Calculated properties

According to r2SCAN meta-GGA, rhombohedral intermetallic Ta3Mo5 (R32) (remark: doubtful: two programs disagree under PBEsol) has a RI at 589 nm of 3.659 and a k (589 nm) of 4.409. According to DFT (PBEsol), monoclinic intermetallic Ti2Rh2ZnCu (C2/m) (remark: doubtful: two programs disagree under PBEsol) has a RI at 589 nm of 3.465. At the r2SCAN meta-GGA level, cubic intermetallic Sc3Sn (Pm-3m) shows a RI at 589 nm of 3.046 and a k (193 nm) of 2.355. According to DFT (PBEsol), tetragonal intermetallic AuCu3 (P4/nmm) (remark: doubtful: two programs disagree under PBEsol) has a RI at 589 nm of 1.305 and a RI at 193 nm of 1.311. In experiments on SnSe (Pnma), the refractive index is 3.8 (at 589 nm). According to r²SCAN+rVV10, tetragonal tin selenide (SnSe) (I4/mmm) (remark: doubtful) has a RI at 589 nm of 4.569. At the r2SCAN meta-GGA level, Heusler MnCo2Ge (+1.6% biaxial strain parallel to (001)) (remark: doubtful: two programs disagree under PBEsol) shows a RI at 589 nm of 4.283 and a k (589 nm) of 1.469. According to DFT (PBEsol), orthorhombic intermetallic TiPt3 (Pmmn) (fixed TiNi3 cell) (remark: doubtful: two programs disagree under PBEsol) has a RI at 589 nm of 4.152, a RI at 193 nm of 1.419 and a k (193 nm) of 2.585. According to DFT-LDA, orthorhombic ordered Hg0.5Mg0.5Se (Pmmn) (remark: doubtful) has a RI at 589 nm of 3.124 and a k (589 nm) of 1.841.